First-principles data

- subsurface interstitial B under the Al-terminated Al3Ti(110) surface, 1.4 B atoms/nm², most stable site up to 2.15 Å deep: RPBE on rescaled rev-vdW-DF2 geometries (remark: the same calculation in rev-vdW-DF2 missed its lab check on pure metals) absorption energy (B taken from gaseous BH3 minus 3/2 H2, negative if exothermic) -0.27 eV, energy relative to B on the surface -0.78 eV
- subsurface interstitial F under the Pd(111) surface, 1.7 F atoms/nm², most stable site 2.15 to 4.3 Å deep: BEEF-vdW on rescaled rev-vdW-DF2 geometries (remark: the same calculation in rev-vdW-DF2 missed its lab check on pure metals; a host atom moved far off its site) absorption energy (F taken from gaseous HF minus ½ H2, negative if exothermic) 3.07 eV, energy relative to F on the surface 2.61 eV